Calculated properties

Bi2Sb2SeTe5 [Cm], +4.5% shear strain between [100] and [010] by r2SCAN+D3(BJ) → energy relative to the unstrained cell 5.735 meV/atom, shear stress 1.244 GPa
Ba₂SrIn₂As₄ [C2/m], (001)-plane biaxial strain: +1.6% by DFT (r2SCAN) → volume 31.1 Å³/atom